DFT results

- oxygen vacancy in amorphous indium–gallium oxide (In:Ga atomic ratio 2:1), site-averaged (4 sites), O site coordinated by 1 In + 2 Ga: hybrid DFT (HSE06) (remark: a learned potential made the glass; not checked against measurements) Ea,min (single vacancy hop, q = +2) 0.80 eV
- SiC [P63mc, no. 186], interstitial He at the (4,2) single Shockley stacking fault on the (0001) plane, 6H polytype, Zhdanov symbol read towards the Si-terminated face, charge state q = 0: DFT (r2SCAN) q_Bader(He) at the lowest-energy site in or beside the fault -0.10 e, shortest He–host atom distance at the most energetically favorable site in or beside the fault 2.011 Å, helium Bader net charge away from the fault (bulk-like site) -0.10 e, nearest-neighbor distance of He far from the fault 2.011 Å, ΔV_rel at a site remote from the fault plane 3.5 Å³
- one He atom on free-standing monolayer h-BN with a ten-atom hole (two fused rings) whose 8 rim atoms each carry one H, the relaxed defect's two sides differ, and one is called the upper: rev-vdW-DF2 on r2SCAN+rVV10 geometries (remark: r2SCAN+rVV10 missed its lab check on the few such cases measured) adsorption energy (in its physisorption well on the upper side, negative if bound) -0.025 eV
- 1,3-diisopropyltriazene adsorbed on hydroxylated α-Al2O3(0001), with 15.3 bridging OH per nm², molecular adsorbate, areal density 0.73 nm⁻²: ωB97M-V//r2SCAN+rVV10 (remark: not checked against measurements) binding energy to the surface (negative if bound) -1.13 eV
- Br_S in free-standing monolayer 2H-MoS2: hybrid DFT (HSE06) (remark: a lower bound, as the guest's own compounds aren't counted; not checked against measurements) Mo-rich formation energy for charge state q = 0, with bromine supplied from solid Br 0.28 eV, S-rich formation energy for charge state q = 0, with bromine supplied from solid Br 1.75 eV
- reactant complex of the gas-phase reaction HfCp2Cl2 + cyclo[OSiH2OSiH2OSiH2] → Hf(OSiH2OSiH2OSiH2Cl)Cp2Cl, singlet; second reactant: a molecular model of a siloxane ring of three Si; surface modeled: silica: ωB97X-D3(BJ) r_Si–Cl (bond formed during the reaction) 3.47 Å, Mayer bond order of the Si–Cl bond formed in the reaction 0.03
- the reaction CH3NC(CH3)O* → CH3C(O)NCH2* + H* on Rh(111): r2SCAN+rVV10//rev-vdW-DF2 (remark: the same calculation in rev-vdW-DF2 missed its lab check; the slab's lower magnetic state isn't used) activation barrier relative to the adsorbed reactant 0.59 eV
- monoclinic ZrO2 [P21/c], Si on Zr's site next to a vacancy of O, charge +2, on the O site with 4 Zr at 2.15 to 2.27 Å and the O site with 3 Zr at 2.05 to 2.16 Å, atom: Si with 4 O at 1.66 to 1.70 Å, part of the defect: DFT (r2SCAN) ground-state q_Bader(Si) 3.17 e
- wurtzite AlN with Zn on 16.7% of the cation sites and Hf on 16.7% of the cation sites, (0001) film at -1% biaxial strain, one quasi-random Al32Zn8Hf8N48 cell, single domain: DFT (LDA) (remark: the same calculation in r2SCAN+rVV10 missed its lab check) out-of-plane d33,f of a substrate-clamped film 7.28 pm/V
- Mg-doped polar orthorhombic Hf0.5Zr0.5O2 (Pca2₁) with Mg on 3.12% of cation sites and charge-compensating vacancies on 1.56% of O sites, (111) film, 0% biaxial strain, Zr16Hf15MgO63 SQS cell, homogeneous polarization switching via the tetragonal phase: r2SCAN+rVV10 V‡ per cation site 33.41 Å³, calculated band gap (at the transition state) 4.44 eV
- Si(CH3)(OH)(ads) → CH3(ads) + SiOH(ads) on W(110): RPBE//rev-vdW-DF2 activation barrier relative to the adsorbed reactant 0.64 eV
- Al [Fm-3m, no. 225], densely packed step exposing a triangular microfacet (step B) on the (111) facet, vicinal model: unreconstructed (221), single-height steps, terrace width = 8.2 Å: DFT-PBEsol (remark: rough, as it depends on the slab's thickness; such dipoles came out smaller than the few measured ones) electric dipole moment of one repeat length of step (positive for work function change ΔΦ < 0) -0.002 D
- AlN(0001), with NH2 on three in four of the top Al atoms and NH3 on the rest, reaction N-H* + HfCp2Cl2 → N-Hf(C5H5)Cl2* + CpH (with that N pulled off the surface, so that the unit has no bond to the surface; HfCp2Cl2 = dichlorobis(cyclopentadienyl)hafnium), 1.00 nm² cell, gas at 10 Pa: transition-state theory on ωB97M-V//r2SCAN+rVV10 (remark: r2SCAN+rVV10 missed its lab check on sticking probabilities; a higher saddle may lie on the way; a lower path may exist; the polar slab has an unscreened field; with estimated vibrations) log10 of the rate constant from the adsorbed state in s⁻¹ at 250 °C -17.8
- SiHMe3 adsorbed on α-cristobalite SiO2(101) with 2.4 OSiMe3 and 2.4 OH per nm², coverage 0.61 per nm², intact: r2SCAN+rVV10 (remark: distant slab atoms move, so it may depend on the cell's size; one of several forms of this termination) substrate deformation energy E_def,sub 0.02 eV, E(adsorbate in adsorbed geometry) − E(relaxed free adsorbate) 0.01 eV, adsorbate-surface interaction energy relative to the deformed fragments -0.41 eV, non-local van der Waals contribution to the adsorption energy -0.31 eV
- unsaturated Si bond (backing atoms Ge, Ge, O) in the vicinity of the boundary between HfO2/SiO2 and Si0.75Ge0.25(001) constrained to the Si in-plane lattice parameter, 0.4 Å into the Si0.75Ge0.25 from interface 4, the lower (001) face of Si0.75Ge0.25 against SiO2, total charge 0, reaction: Si-H + HF → Si-F + H2: hybrid DFT (HSE06) (remark: one path at one site in one model; the molecule starts bonded to another atom; an end point may not be fully relaxed; the products have a lower arrangement; not checked against measurements) total-energy change from initial to final state -0.69 eV
- P42/nmc tetragonal ZrO2 containing 3.12% lutetium and 3.12% tantalum on the metal sites, cell and ions relaxed to zero stress, single Zr30LuTaO64 SQS cell: DFT (LDA) (remark: the same calculation in r2SCAN+rVV10 missed its lab check) energy difference from the polar Pca2_1 phase, E − E(Pca2_1) 11.3 meV per formula unit
- Cl at the asymmetric 104° grain boundary (2 -3 5)/(-1 0 -1) in MnP-type NiSi, lowest arrangement found, 3.16 solute atoms per nm²: DFT (r2SCAN) (remark: not checked against measurements; the solute changed the boundary's structure; a lower structure may exist) total segregation energy divided by the number of solute atoms (from the most stable site in bulk NiSi, negative if bound) -5.07 eV
- Ni [Fm-3m, no. 225], H interstitial, FM, other low-energy site, H–Ni CN = 4, distance to nearest ideal Ni site = 1.54 Å: RPBE net Bader charge of hydrogen -0.25 e, volume of the H atom's Bader basin 2.8 Å³, magnetic moment on the H atom 0.01 μB, change in total magnetic moment relative to the perfect crystal -0.8 μB
- SiGe oxide etching by aqueous HF plus H3O⁺ (cluster GeF3-OSiH3, Ge-O bond broken), reactants plus 3 explicit H2O, preformed etchant complex conc. 1 M, associative mechanism: r2SCAN-D4/SMD//B3LYP-D4 (remark: this method missed its lab check; the vibrations don't confirm a saddle) ΔG‡ of TS4 (Ge–O bond scission) measured from the separated reactants at 25 °C 5.5 kJ/mol
- bixbyite In2O3 [Ia-3, no. 206], O self-interstitial, charge -1, spin 1/2, about C1 symmetry, nucleus: In with 7 O at 2.15 to 2.33 Å, 2.15 Å from the atom with the most spin: hybrid DFT (HSE06) (remark: this charge is never the stable one; the isotropic part lacks core polarization) ¹¹⁵In isotropic hyperfine constant -171 MHz, axial component of the ¹¹⁵In hyperfine tensor, (A∥ − a_iso)/2 -3.76 MHz
- amorphous indium gallium zinc oxide (In:Ga:Zn = 2:1:2 in atomic ratio) with interstitial hydrogen, charge state q = +1, hydroxyl with r(O–Ga) = 1.88 Å, r(O–Zn) = 2.03, 2.14 Å and r(H···O) = 1.52 Å to the next O: DFT (r2SCAN) (remark: a learned potential made the glass; this method's wavenumbers just missed their lab check) harmonic wavenumber of the O–H stretching mode 2633 1/cm, bond length d(O-H) 1.020 Å, Bader charge of the hydrogen atom 0.63 e
- Ru(CO) + H⁺ + 2e⁻ channel in the electron ionization of gas-phase RuH(CO): B2GP-PLYP-D3(BJ)//ωB97X-D3(BJ) (remark: not checked against measurements) thermochemical onset at 0 K 16.31 eV
- NH-substituted 1T-HfS2 single layer, NH on the S sublattice, free-standing: hybrid DFT (HSE06) (remark: such sites, shapes and spins missed their lab check) N_↑ − N_↓ (q = +2) 0.0 μB, N_↑ − N_↓ (q = 0) 0.0 μB
- [Cu(NH2OH)2(H2O)4]2+ (solvent: water), octahedral, doublet, ligand bound by 1 O on N and 1 amine N, protonated at O on N and amine N; ligand, in any protonation state: hydroxylamine: ωB97M-V/SMD//B3LYP-D4 with no outer waters Wiberg bond order from Cu to the ligand's O on N 0.25, Wiberg bond order between copper and the ligand's amine nitrogen 0.26, lowest Cu–O(H2O) WBI 0.05, max Wiberg BO for Cu–aqua bonds 0.16